CsMnVCl₆ (space group P312); optPBE-vdW; density of states within about 0.4 eV of the Fermi energy: 0.473 states/eV per atom; spin polarisation of the electronic states near the Fermi level: 100 %; maximum atom-resolved spin moment: 4.380 μ_B
La₂Cu₂Ga (space group P4/mbm); DFT-r2SCAN; cell parameter a: 7.627 Å; unit-cell edge length c: 3.944 Å; mass density: 6.870 g/cm³; average nearest-neighbour interatomic distance: 2.758 Å; smallest interatomic separation: 2.452 Å
Ga3Al2As3Sb2 (space group Cm), (010) surface, 4.1 Å film; DFT-HSE06; average nearest-neighbour interatomic distance: 2.444 Å; film thickness (nucleus to nucleus): 3.067 Å; smallest interatomic separation: 2.390 Å
Ti₅CuNi₂ (space group I4/mmm); mBEEF (remark: doubtful: the average over energy may be far from the value at the Fermi level itself, and can even change the other way); density of states within about 0.4 eV of the Fermi energy: 1.453 states/eV per atom
Ti₅Au₂Al (space group I4/mmm), neutral vacant Au site (Va_Au), 32 atoms per supercell; r²SCAN+SOC; density of states within about 0.4 eV of the Fermi energy: 1.056 states/eV per atom
Sc₂Ti₂Sn₂N(001) slab (space group I4/mmm), film thickness 22.1 Å; MACE-MPA-0 (machine-learned potential); specific surface energy: 0.6 J/m^2
Ta4AlC3 (space group P63/mmc), Fe substituting for Ta (3-fold site), 12.5% Fe; LAK; density of states within about 0.4 eV of the Fermi energy: 0.253 states/eV per atom
Ti₂Ru(001) slab (space group Cmcm), film thickness 11.0 Å; DFT-r2SCAN; specific surface energy: 2.4 J/m^2
In2AlPAs2 (space group Pm); DFT-HSE06; median optical transition energy: 4.561 eV
SnGe₅Si₅C (space group Cm); DFT-r2SCAN; atomic volume: 21 Å3/atom
TlGeSbBr₆(112̄0) slab (space group P312), film thickness 3.6 Å; DFT-HSE06; average nearest-neighbour interatomic distance: 2.576 Å; film thickness (nucleus to nucleus): 3.194 Å; smallest interatomic separation: 2.362 Å
ordered W₀.₅Mo₀.₅S₁.₂₅Te₀.₇₅ (space group Pm), Bi incorporated on the Te sublattice (Bi_Te) (site 1 of 3), 1 of 6 replaced; r²SCAN+D3(BJ); cell parameter a: 5.705 Å; b lattice parameter: 3.282 Å; unit-cell edge length c: 13.14 Å; average distance from the dopant site to its 3 nearest neighbors: 2.896 Å; volumetric strain based on volume per atom: -0.059 %
niobium disulphide (space group R3̄m); r²SCAN+D3(BJ); ΔEf: -1.2 eV per atom; vs experiment: NbS2 (phase not stated): formation enthalpy -356 kJ/mol (298.15 K)
BaZrNb2O8 (space group P-3m1); HLE16 (remark: doubtful); harmonic average of the effective mass of holes over crystal directions: 3.603 m_0
FeCl3 (space group P1), Sn substituting for Fe (site 1 of 2), 1 in 8; vdW-DF-C09 (remark: doubtful: it includes the strain energy of another functional's geometry); substitution energy E_sub: -0.3 eV
Fr₂SnI₄, slab cut parallel to the (100) plane, around 9 Å in thickness, indices relative to the ordered structure's axes, outermost I exchanged for Cl; DFT-PBEsol; average nearest-neighbour interatomic distance: 3.207 Å; z_max − z_min of the atomic positions: 5.870 Å; minimum distance d_min from a substitution site to any atom in the rest of the slab: 2.774 Å
ordered Ga₀.₅Al₀.₅Se₀.₅S₀.₅ (space group P3̄m1); DFT (LDA); CBM effective mass: 0.52 m_0
ScTl₂BiSe₄ (space group P2/m), neutral Tl-on-Bi antisite defect (Tl_Bi), 32 atoms per supercell; DFT-HSE06; computed highest occupied to lowest unoccupied eigenvalue gap: 0.217 eV
B2 RhIn, Ga incorporated on the In sublattice (Ga_In), 1 of 16 replaced; r²SCAN+SOC; substitution energy E_sub: -0.1 eV
Ti4IrRh (space group P4/mmm), neutral Rh-on-Ir antisite, 24-atom cell; rSCAN; density of states within about 0.4 eV of the Fermi energy: 0.546 states/eV per atom
CsK₂I₂Br (space group Cmmm); AM05 (remark: doubtful: it includes the strain energy of another functional's geometry); ΔEf: -1.6 eV per atom
TiPt₆Ga (space group P4/mmm), Au incorporated on the Pt sublattice (Au_Pt) (next to 2 Ga, 8 Pt and 2 Ti), 1 of 24 replaced; mBEEF; density of states within about 0.4 eV of the Fermi energy: 0.429 states/eV per atom
Na₃AuIn₂ (space group Fd3̄m), neutral interstitial In (Inᵢ), 24 atoms per supercell; DFT-PBEsol; density of states within about 0.4 eV of the Fermi energy: 0.336 states/eV per atom
lanthanum titanium trioxide (space group R3̄c); DFT-r2SCAN; density of states within about 0.4 eV of the Fermi energy: 0.481 states/eV per atom
PdNiIn₃(112̄0) slab (space group P3̄m1), film thickness 4.4 Å; DFT-r2SCAN; workfunction: 4.4 eV
La₂Ni₂GeAs (space group P6̄m2), Sr incorporated on the La sublattice (Sr_La), 1 of 8 replaced; DFT-HSE06 (remark: doubtful: it includes the strain energy of another functional's geometry); substitution energy E_sub: 1.2 eV
WPt₃CuAg (space group I4/mmm); DFT-r2SCAN; ΔEf: -0.1 eV per atom
NpOSe (space group P4/nmm), neutral vacant O site (Va_O), 24 atoms per supercell; DFT-r2SCAN; density of states within about 0.4 eV of the Fermi energy: 0.434 states/eV per atom; spin polarisation of the electronic states near the Fermi level: 99.30 %; total spin magnetic moment of the cell: 26 μ_B; maximum atom-resolved spin moment: 2.871 μ_B
LaCoPdSb₂(110) slab (space group P4/nmm), film thickness 9.0 Å; r²SCAN+rVV10; specific surface energy: 1.2 J/m^2
SrPb₃Te₄ (space group Cmmm), neutral vacant Te site (Va_Te) (next to 5 Pb and 1 Sr), vs. pure elements, 32 atoms/cell; AM05 (remark: doubtful: it includes the strain energy of another functional's geometry); formation energy: 2.4 eV
Sc3GeTe2 (space group Fddd), (001) surface, 12.0 Å film; r²SCAN+SOC; workfunction: 3.7 eV
CaLaAgSe₃ (space group Cmcm); DFT-r2SCAN; cell parameter a: 4.186 Å; b lattice parameter: 13.59 Å; unit-cell edge length c: 11.22 Å